First-principles data

With r²SCAN, we obtain for nickel iridium germanide (NiIrGe2) (space group Pmc2_1) a DOS at the Fermi level (SOC included) of 0.29 per eV per atom.

Calculations on NaCr(SO4)2 (space group P-3) with r2SCAN+U yield a net magnetic moment μ of 0.25 Bohr magnetons per atom.